Simulation summary

| compound | case | functional | remark | binding energy (positive if bound) relative to interstitial H 5.4 Å into the amorphous HfO2 (Fermi level at the VBM of monolayer MoS2) [eV] | binding energy (positive if bound) relative to interstitial H 5.4 Å into the amorphous HfO2 (Fermi level at mid-gap of monolayer MoS2) [eV] | binding energy (positive if bound) relative to interstitial H 5.4 Å into the amorphous HfO2 (Fermi level at the CBM of monolayer MoS2) [eV] |
|---|---|---|---|---|---|---|
| near-interface O dangling-bond defect (O bonded to two Hf) with additional H in a-HfO2/monolayer MoS2 | within non-crystalline HfO2, 1.2 Å from interface no. 1 | r2SCAN+rVV10 | one site in one model; a lower structure may be missing; not checked against measurements | 0.36 | 0.36 | 0.36 |